{"formula": "ordered Zn0.75Cd0.25Sn2", "sg": "Pm-3m", "xc": "HISS", "remark": "doubtful: differences from other cells or methods may come from unequal k-meshes, smearings or other settings; without LO-TO splitting", "highest zone-center phonon [cm⁻¹]": 146}